First-principles data

Within r2SCAN on r2SCAN+rVV10 geometries, an unsupported 3-cation-layer ZrO2 (210) slab cleaved from the antipolar Pbca phase (Miller indices referred to a 10.1 × 5.3 × 5.1 Å cell, clean surface) (remark: not checked against measurements; it may have no barrier to the lower form; only metastable) is found to have an E_surf (mean of both faces) of 1.8 J/m2, an energy with respect to the bulk monoclinic (P21/c) phase of 1437.8 meV per cation and an abs. face-to-face vacuum-level offset of 0.26 eV.